Simulation summary

With DFT-r2SCAN, we obtain for silver dissolved at low concentration in Ti8C2N3 (C2/m) a solution enthalpy ΔH_sol of silver of 2.08 eV, an Ag solution enthalpy at saturation of 2.08 eV and a change in crystal volume on incorporating a single silver impurity of 3.0 Å³. With DFT-r2SCAN, we obtain for silver dissolved at low concentration in ScTi4N6 (Cmcm) a solution enthalpy ΔH_sol of silver of 2.26 eV, an Ag solution enthalpy at saturation of 2.26 eV and a change in crystal volume on incorporating a single silver impurity of 4.2 Å³. With DFT-r2SCAN, we obtain for silver dissolved at low concentration in V3SiC (Cmcm) a solution enthalpy ΔH_sol of silver of 1.59 eV, an Ag solution enthalpy at saturation of 1.59 eV and a change in crystal volume on incorporating a single silver impurity of 6.3 Å³. Calculations on a dilute Ag solute in C40 TaSi2 (P6422) with DFT-r2SCAN yield a solution enthalpy ΔH_sol of silver of 1.81 eV, an Ag solution enthalpy at saturation of 1.81 eV, a change in crystal volume on incorporating a single silver impurity of 7.0 Å³ and a binding energy Eb of the Ag–vacancy pair of 0.04 eV.